First-principles data

V_O + 2 H near the m-HfO2(001)/a-SiO2 interface, 5.9 Å into the monoclinic HfO2 from interface 1 by hybrid DFT (HSE06) (remark: one site in one model; an unsure charge correction; its depth differs with its charge; this method missed its lab check) -> transition level above valence band of monoclinic HfO2 (-2/-4) 5.59 eV